Relaxed structures from a DFT study of SiI3 adsorbed on Mo/Si-terminated tetragonal MoSi2(110)

They can include metastable forms and reference structures, such as a clean host or a free molecule. Learned potentials proposed many of the starting structures, and made any amorphous part.

A slab (I3Mo28Si57), relaxed in rev-vdW-DF2 with the first 42 atoms held:
88
Lattice="12.0174 0 0 -6.0044 10.4182 0 0 0 25" pbc="T T F"
Si 10.746 0.245 6
Mo 8.155 0.744 6
Si 5.564 1.243 6
Si 3.021 1.733 6
Mo 0.43 2.232 6
Si 9.857 2.732 6
Si 7.314 3.222 6
Mo 4.723 3.721 6
Si 2.132 4.22 6
Si -0.411 4.71 6
Mo -3.002 5.209 6
Si 6.424 5.708 6
Si 3.881 6.198 6
Mo 1.29 6.697 6
Si -1.301 7.197 6
Si -3.844 7.686 6
Mo 5.583 8.186 6
Si 2.992 8.685 6
Si 0.449 9.175 6
Mo -2.142 9.674 6
Si -4.733 10.173 6
Mo 0 0 8.274
Si 9.426 0.499 8.274
Si 6.884 0.989 8.274
Mo 4.293 1.488 8.274
Si 1.702 1.988 8.274
Si -0.841 2.477 8.274
Mo 8.585 2.977 8.274
Si 5.994 3.476 8.274
Si 3.451 3.966 8.274
Mo 0.86 4.465 8.274
Si -1.731 4.964 8.274
Si 7.744 5.454 8.274
Mo 5.153 5.953 8.274
Si 2.562 6.452 8.274
Si 0.019 6.942 8.274
Mo -2.572 7.441 8.274
Si 6.854 7.941 8.274
Si 4.312 8.431 8.274
Mo 1.721 8.93 8.274
Si -0.871 9.429 8.274
Si -3.413 9.919 8.274
Mo 8.152 0.731 10.522
Mo 0.428 2.22 10.523
Mo 4.725 3.728 10.521
Mo -2.998 5.21 10.507
Mo 1.292 6.71 10.522
Mo -2.14 9.67 10.512
Si 10.748 0.25 10.574
Si 5.566 1.243 10.562
Si 3.022 1.732 10.563
Si 9.858 2.733 10.564
Si 7.315 3.222 10.562
Si 2.131 4.216 10.558
Si -0.412 4.707 10.558
Si 6.43 5.706 10.579
Si 3.879 6.191 10.575
Si -1.296 7.193 10.566
Si -3.835 7.683 10.562
Mo 5.585 8.185 10.564
Si 2.978 8.686 10.566
Si 0.439 9.176 10.576
Si -4.726 10.172 10.579
Mo 4.297 1.492 12.71
Mo 8.584 2.976 12.711
Mo 0.858 4.46 12.702
Mo -2.565 7.433 12.718
Mo 0.018 0.02 12.786
Si 9.401 0.532 12.804
Si 6.906 1.01 12.819
Si 1.693 2.017 12.81
Si -0.818 2.503 12.821
Si 5.976 3.444 12.809
Si 3.462 3.937 12.821
Si -1.751 4.962 12.821
Si 7.785 5.443 12.813
Mo 5.159 5.925 12.783
Si 2.52 6.419 12.807
Si 0.036 6.912 12.819
Si 6.886 7.931 12.812
Si 4.296 8.438 12.816
Mo 1.708 8.93 12.787
Si -0.908 9.432 12.827
Si -3.365 9.918 12.823
Si 4.367 8.435 15.177
I 0.095 0.019 15.674
I 5.23 5.924 15.663
I 1.66 8.931 15.682

A slab (I3Mo28Si57), relaxed in rev-vdW-DF2 with the first 42 atoms held:
88
Lattice="12.0174 0 0 -6.0044 10.4182 0 0 0 25" pbc="T T F"
Si 10.746 0.245 6
Mo 8.155 0.744 6
Si 5.564 1.243 6
Si 3.021 1.733 6
Mo 0.43 2.232 6
Si 9.857 2.732 6
Si 7.314 3.222 6
Mo 4.723 3.721 6
Si 2.132 4.22 6
Si -0.411 4.71 6
Mo -3.002 5.209 6
Si 6.424 5.708 6
Si 3.881 6.198 6
Mo 1.29 6.697 6
Si -1.301 7.197 6
Si -3.844 7.686 6
Mo 5.583 8.186 6
Si 2.992 8.685 6
Si 0.449 9.175 6
Mo -2.142 9.674 6
Si -4.733 10.173 6
Mo 0 0 8.274
Si 9.426 0.499 8.274
Si 6.884 0.989 8.274
Mo 4.293 1.488 8.274
Si 1.702 1.988 8.274
Si -0.841 2.477 8.274
Mo 8.585 2.977 8.274
Si 5.994 3.476 8.274
Si 3.451 3.966 8.274
Mo 0.86 4.465 8.274
Si -1.731 4.964 8.274
Si 7.744 5.454 8.274
Mo 5.153 5.953 8.274
Si 2.562 6.452 8.274
Si 0.019 6.942 8.274
Mo -2.572 7.441 8.274
Si 6.854 7.941 8.274
Si 4.312 8.431 8.274
Mo 1.721 8.93 8.274
Si -0.871 9.429 8.274
Si -3.413 9.919 8.274
Mo 8.165 0.746 10.522
Mo 0.427 2.235 10.527
Si 7.317 3.221 10.545
Mo 4.706 3.723 10.508
Mo -2.996 5.202 10.523
Mo 1.293 6.693 10.512
Mo 5.582 8.176 10.527
Mo -2.139 9.69 10.528
Si 10.744 0.244 10.58
Si 5.565 1.241 10.568
Si 3.012 1.735 10.572
Si 9.868 2.729 10.568
Si 2.123 4.22 10.565
Si -0.415 4.71 10.581
Si 6.426 5.712 10.568
Si 3.873 6.2 10.571
Si -1.296 7.195 10.564
Si -3.839 7.694 10.562
Si 3 8.681 10.571
Si 0.452 9.167 10.565
Si -4.734 10.176 10.573
Mo 0.002 0.006 12.727
Si 5.97 3.482 12.689
Mo 0.858 4.46 12.727
Mo -2.564 7.451 12.713
Mo 1.726 8.913 12.716
Si 6.918 0.926 12.802
Mo 4.339 1.5 12.777
Si 1.685 1.987 12.84
Mo 8.498 2.993 12.774
Si 3.442 3.97 12.808
Si 7.794 5.502 12.806
Mo 5.191 5.929 12.773
Si 2.548 6.439 12.832
Si 0.048 6.929 12.824
Si 6.852 7.986 12.815
Si 4.347 8.438 12.848
Si -0.883 9.395 12.813
Si -3.385 9.918 12.84
Si 9.394 0.501 12.877
Si -0.842 2.481 12.855
Si -1.77 4.972 12.871
Si 7.53 3.195 15.05
I 5.209 1.634 15.514
I 5.954 5.494 15.516
I 8.598 2.979 17.296

A slab (I3Mo28Si57), relaxed in rev-vdW-DF2 with the first 42 atoms held:
88
Lattice="12.0174 0 0 -6.0044 10.4182 0 0 0 25" pbc="T T F"
Si 10.746 0.245 6
Mo 8.155 0.744 6
Si 5.564 1.243 6
Si 3.021 1.733 6
Mo 0.43 2.232 6
Si 9.857 2.732 6
Si 7.314 3.222 6
Mo 4.723 3.721 6
Si 2.132 4.22 6
Si -0.411 4.71 6
Mo -3.002 5.209 6
Si 6.424 5.708 6
Si 3.881 6.198 6
Mo 1.29 6.697 6
Si -1.301 7.197 6
Si -3.844 7.686 6
Mo 5.583 8.186 6
Si 2.992 8.685 6
Si 0.449 9.175 6
Mo -2.142 9.674 6
Si -4.733 10.173 6
Mo 0 0 8.274
Si 9.426 0.499 8.274
Si 6.884 0.989 8.274
Mo 4.293 1.488 8.274
Si 1.702 1.988 8.274
Si -0.841 2.477 8.274
Mo 8.585 2.977 8.274
Si 5.994 3.476 8.274
Si 3.451 3.966 8.274
Mo 0.86 4.465 8.274
Si -1.731 4.964 8.274
Si 7.744 5.454 8.274
Mo 5.153 5.953 8.274
Si 2.562 6.452 8.274
Si 0.019 6.942 8.274
Mo -2.572 7.441 8.274
Si 6.854 7.941 8.274
Si 4.312 8.431 8.274
Mo 1.721 8.93 8.274
Si -0.871 9.429 8.274
Si -3.413 9.919 8.274
Mo 8.143 0.738 10.512
Mo 0.426 2.206 10.546
Mo 4.723 3.735 10.532
Mo -2.998 5.21 10.508
Mo 1.29 6.71 10.537
Si -3.826 7.684 10.544
Mo 5.588 8.182 10.509
Si 2.97 8.692 10.537
Mo -2.142 9.673 10.52
Si 10.737 0.238 10.557
Si 5.559 1.246 10.568
Si 3.017 1.734 10.583
Si 9.858 2.731 10.57
Si 7.311 3.225 10.563
Si 2.128 4.21 10.578
Si -0.408 4.703 10.572
Si 6.432 5.705 10.576
Si 3.875 6.19 10.573
Si -1.292 7.193 10.572
Si 0.435 9.181 10.578
Si -4.722 10.165 10.566
Mo 4.293 1.486 12.723
Mo 8.58 2.977 12.714
Mo 0.854 4.45 12.73
Mo -2.562 7.444 12.712
Si 6.915 7.946 12.747
Si 4.266 8.392 12.674
Si 9.413 0.556 12.785
Si 6.893 1.017 12.818
Si 5.966 3.46 12.844
Si -1.748 4.973 12.825
Si 7.795 5.449 12.81
Mo 5.177 5.994 12.774
Si 2.511 6.405 12.834
Mo 1.758 8.946 12.774
Si -0.894 9.429 12.838
Mo 5.954 10.331 12.784
Si 1.648 1.962 12.889
Si -0.819 2.466 12.869
Si 3.492 3.949 12.853
Si 0.059 6.941 12.865
Si -3.382 9.915 12.864
Si 5.357 9.507 15.033
I 5.513 6.745 15.511
I 2.545 9.233 15.513
I 6.031 10.317 17.305

A slab (I3Mo28Si57), relaxed in rev-vdW-DF2 with the first 42 atoms held:
88
Lattice="12.0174 0 0 -6.0044 10.4182 0 0 0 25" pbc="T T F"
Si 10.746 0.245 6
Mo 8.155 0.744 6
Si 5.564 1.243 6
Si 3.021 1.733 6
Mo 0.43 2.232 6
Si 9.857 2.732 6
Si 7.314 3.222 6
Mo 4.723 3.721 6
Si 2.132 4.22 6
Si -0.411 4.71 6
Mo -3.002 5.209 6
Si 6.424 5.708 6
Si 3.881 6.198 6
Mo 1.29 6.697 6
Si -1.301 7.197 6
Si -3.844 7.686 6
Mo 5.583 8.186 6
Si 2.992 8.685 6
Si 0.449 9.175 6
Mo -2.142 9.674 6
Si -4.733 10.173 6
Mo 0 0 8.274
Si 9.426 0.499 8.274
Si 6.884 0.989 8.274
Mo 4.293 1.488 8.274
Si 1.702 1.988 8.274
Si -0.841 2.477 8.274
Mo 8.585 2.977 8.274
Si 5.994 3.476 8.274
Si 3.451 3.966 8.274
Mo 0.86 4.465 8.274
Si -1.731 4.964 8.274
Si 7.744 5.454 8.274
Mo 5.153 5.953 8.274
Si 2.562 6.452 8.274
Si 0.019 6.942 8.274
Mo -2.572 7.441 8.274
Si 6.854 7.941 8.274
Si 4.312 8.431 8.274
Mo 1.721 8.93 8.274
Si -0.871 9.429 8.274
Si -3.413 9.919 8.274
Mo 8.156 0.75 10.52
Mo 0.43 2.238 10.504
Mo 4.723 3.741 10.537
Mo -2.987 5.207 10.527
Mo 1.292 6.696 10.511
Mo 5.575 8.17 10.536
Mo -2.143 9.664 10.518
Si 10.74 0.249 10.566
Si 5.558 1.242 10.561
Si 3.015 1.73 10.559
Si 9.87 2.726 10.563
Si 7.308 3.212 10.586
Si 2.133 4.218 10.565
Si -0.407 4.71 10.562
Si 6.418 5.709 10.586
Si 3.876 6.201 10.574
Si -1.285 7.198 10.562
Si -3.846 7.697 10.585
Si 2.99 8.688 10.566
Si 0.444 9.178 10.564
Si -4.737 10.178 10.564
Mo -0.012 0.019 12.712
Mo 4.274 1.475 12.705
Mo 0.864 4.47 12.715
Si 7.847 5.435 12.726
Mo 1.715 8.932 12.713
Si 9.401 0.488 12.821
Si 6.877 0.959 12.812
Si 1.669 1.992 12.814
Si -0.83 2.482 12.813
Mo 8.579 2.966 12.764
Si 3.444 3.932 12.831
Si -1.686 4.958 12.832
Si 2.518 6.46 12.81
Si 0.028 6.952 12.815
Mo -2.579 7.453 12.76
Si 4.311 8.47 12.829
Si -0.895 9.45 12.826
Si -3.409 9.941 12.809
Si 5.925 3.438 12.866
Mo 5.135 5.959 12.855
Si 6.802 8 12.866
Si 6.878 5.612 14.831
I 7.938 3.149 15.561
I -3.287 7.548 15.556
I 4.412 6.123 15.775
